DFT results

zinc-blende GaP (space group F-43m), Sb on Ga's site, in the growth that favours it most, with chemical potentials relative to the elements of 0 eV for Sb and -1.05 eV for Ga
functional: r2SCAN with HSE06 band edges
remark: the defect may not keep this charge in a larger cell; an unsure finite-size correction; not checked against measurements
defect formation energy at the valence band maximum (q = -4): 12.08 eV

Ge(100)-(2×1):H with one H per dimer atom, reaction Ge-H* + SiMe3(NMe2) → Ge-SiMe3* + HNMe2 (SiMe3(NMe2) = (dimethylamino)trimethylsilane), 1.28 nm² supercell
functional: r2SCAN+rVV10
remark: not checked against measurements
ΔE, separated reactants → adsorbed products: -0.41 eV
reaction energy including product desorption, relative to the separated reactants: -0.09 eV
product desorption energy: 0.31 eV

amorphous In-Ga-Zn oxide (In:Ga:Zn = 5:1:6), In atom (neighbours O at 2.01, 2.04, 2.22 and 2.51 Å; H at 1.89 Å; nearest metal In at 3.22 Å; 1.89 Å from the defect) at an O vacancy holding one H (charge +1; as H on metal; the missing O was bonded to 2 In and 2 Zn; nearest metals Zn at 2.0 Å, In at 2.2 Å, Zn at 2.2 Å, In at 2.3 Å and Ga at 3.7 Å)
functional: HSE06 ΔSCF on r2SCAN geometries
remark: not checked against measurements; a learned potential made the glass; without the cell's charged background, about 0.2 eV higher per unit of positive charge
E_B(In 3d) − ⟨E_B(In 3d, defect-free film)⟩: 0.25 eV

isolated neutral Sr–Au diatomic system, lowest-energy electronic state found
functional: scalar-relativistic r2SCAN
highest occupied molecular orbital (HOMO) energy at r = 0.8 Å: -2.96 eV
highest occupied molecular orbital (HOMO) energy at r = 0.9 Å: -2.75 eV
highest occupied molecular orbital (HOMO) energy at r = 1 Å: -2.69 eV
highest occupied molecular orbital (HOMO) energy at r = 1.1 Å: -2.69 eV
highest occupied molecular orbital (HOMO) energy at r = 1.2 Å: -2.67 eV
highest occupied molecular orbital (HOMO) energy at r = 1.3 Å: -2.61 eV

reaction Ru(tmm)* + O* → Ru(CH2C(CH)CH2)* + OH* on Ru(10-15), tmm: trimethylenemethane
functional: RPBE//rev-vdW-DF2
barrier height from the separately adsorbed reactants: 1.99 eV

O-covered Ir(111) (0.25 ML, fcc sites, 2×2), surface O atom (bonded to H and 2 Ir; 0.4 Å above the adsorbate-free surface's top heavy atom) beside the adsorbed product of the step Ru(EtCp)2 → C14H17Ru* + H* (Ru(EtCp)2 dissociates at a C-H bond of an ethyl's CH3), at a coverage of 0.98/nm²
functional: r2SCAN+rVV10
remark: the product may have lower forms
d_O-H: 0.97 angstrom
shortest O–Ir bond: 2.14 angstrom
d_max(O–Ir): 2.15 angstrom

gaseous RuF2, name: ruthenium difluoride
functional: binary-encounter-Bethe (BEB) theory on Hartree-Fock orbitals with an ωB97M-V threshold
remark: not checked against measurements; Hartree-Fock's electronic state may differ from DFT's
k_iz (Maxwellian, T_e = 2 eV): 4.8e-17 m³/s
k_iz (Maxwellian, T_e = 3 eV): 5.3e-16 m³/s
k_iz (Maxwellian, T_e = 5 eV): 4.6e-15 m³/s
k_iz (Maxwellian, T_e = 10 eV): 3.1e-14 m³/s

gaseous InMe2(NCO), name: (isocyanato)dimethylindium
functional: ωB97M-V//ωB97X-D3(BJ)
weight of N-centered 2p orbitals in the vertical-ionization hole orbital: 36 %
weight of C-centered 2p orbitals in the vertical-ionization hole orbital: 35 %
weight of O-centered 2p orbitals in the vertical-ionization hole orbital: 20 %
RMS radius of the orbital vacated by vertical ionization: 2.3 angstrom

Pbca-phase ZrO₂:La (La on 6.25% of cation sites) with compensating vacancies on 1.56% and further uncompensated vacancies on 1.56% of O sites, 0 GPa, Zr₃₀La₂O₆₂ quasirandom supercell, single configuration
functional: HSE06 on r2SCAN+rVV10 geometries
remark: not checked against measurements
total energy relative to the ferroelectric orthorhombic phase (Pca21): -2.1 meV per formula unit

Ca-doped monoclinic Hf₀.₂₅Zr₀.₇₅O₂ (P21/c) with Ca on 3.12% of cation sites and charge-compensating vacancies on 1.56% of O sites, 0 GPa, Zr₂₄Hf₇CaO₆₃ quasirandom supercell, single configuration
functional: r2SCAN+rVV10
remark: not checked against measurements
polycrystalline bulk modulus in the Hill approximation: 180 GPa
isotropic aggregate shear modulus, (G_V + G_R)/2: 91 GPa

gas-phase reaction Ti(C5Me5)(OiPr)3 → Ti(C5Me5)H(OiPr)2 + Me2CO
functional: transition-state theory on r2SCAN-D4//PBE0-D3(BJ)
remark: not checked against measurements
log10 of the high-pressure-limit rate constant in s⁻¹ at 200 °C: -10.4
log10 of the high-pressure-limit rate constant in s⁻¹ at 300 °C: -6.2
log10 of the high-pressure-limit rate constant in s⁻¹ at 400 °C: -3.3

dried amorphous SiO2, with strained, exposed Si and 1.4 free OH per nm², C atom (in C2H4O; bonded to 3 H and C) of reacted MeCHO (inserted into a surface Si-O bond), coverage 0.69 per nm²
functional: r2SCAN+rVV10
remark: one small patch, and a learned potential made the glass; the surface is metastable, as it has a lower form; other products may be lower
d_C-H: 1.09 angstrom
bond distance R(C–C): 1.50 angstrom
height above the topmost non-hydrogen atom of the adsorbate-free surface: 0.6 angstrom

cleavage of the CS–O bond in gas-phase COS
functional: PBE0-D3(BJ)//ωB97X-D3(BJ)
remark: not checked against measurements
ΔE_diss(0 K): 7.21 eV

H-passivated Si(111) (initially one H per top-layer Si) with HCl added at a coverage of 5.2 nm⁻², recoil ejection of SiCl3 from the surface, single trajectory, recoil energy 6.102 eV, whole SiCl₃ group kicked along the outward surface normal, 1 Si–Si bond to the surface, group's Si atom 1.72 Å below the topmost atom, 1.15 nm² cell, 0 K
functional: r2SCAN molecular dynamics
force on the SiCl₃ group directed back towards the surface at 185.59 fs: -0.03 eV/Å

the aqueous cleavage of the Sn-O bond of Sn(OH)3-OSi(OH)3 (a cluster model of a silicate of Sn) by HCl, 3 further explicit waters, etchant at 1 mol/L, its parts already together, a path on which the metal first binds the new group
functional: ωB97M-V/C-PCM//B3LYP-D4
remark: this method missed its lab check; includes the metal's uptake of water; the metal may hold too few waters; forms with a further bridge, which can be much lower, were left out
G(reactant complex) − G(separated reactants) at 25 °C: -77.1 kJ mol⁻¹
G(TS1) − G(separated reactants) for Sn–Cl formation at 25 °C: -39.2 kJ mol⁻¹
Gibbs free energy of the first intermediate (bond intact, new non-water ligand on the metal) relative to the separated reactants at 25 °C: -102.6 kJ mol⁻¹
Gibbs free energy change from the isolated reactants to the second transition state (involving 2 H transfers) at 25 °C: -61.0 kJ mol⁻¹
ΔG of the second intermediate vs. separated reactants (bond intact, new ligand other than H2O on the metal, 25 °C): -68.6 kJ mol⁻¹
Gibbs free energy change from the isolated reactants to transition state 3 (tin–oxygen bond scission) at 25 °C: -44.5 kJ mol⁻¹

indium zinc oxide (amorphous, 1 In per 3 Zn), Zn atom (bonded to 4 O; 3.00 Å from the defect) at an O vacancy holding one H (charge +1; as H on metal; the missing O was bonded to 2 In and 2 Zn; nearest metals Zn at 1.8 Å, In at 2.2 Å, In at 2.4 Å, Zn at 2.6 Å and Zn at 3.0 Å)
functional: DFT (r2SCAN)
remark: such values missed their lab check; a learned potential made the glass
zinc-67 quadrupolar coupling C_Q: 23.1 MHz
EFG asymmetry parameter η: 0.71